Computed values

| compound | symmetry | system | theory | calculated band gap [eV] | measured |
|---|---|---|---|---|---|
| Sr2GeO4 | Fddd | - | r²SCAN | 4.2 | - |
| Sc6Sb5Se | C2/m | (010) facet, 12.2 Å thick | r²SCAN | 0.0 | - |
| Al5PNAsSb2 | Cm | - | r2SCAN+rVV10 | 0.0 | - |
| MgCd3Zn2Te2Se4 | Cm | - | EV93 | 1.4 | - |
| Cs2ThI6 | Fm-3m | (111) facet, 6.9 Å thick | HSE | 4.3 | - |
| HfZr2S5Te | P1 | - | CAM-B3LYP | 4.0 | - |
| CdSnSCl2 | Cmcm | - | GW (G0W0 from r2SCAN) | 3.8 | CdSnSCl2 (orthorhombic): band gap 2.87 eV |
| ZrAu2Al | Fm-3m | (110) facet, 4.6 Å thick | HSE | 0.0 | - |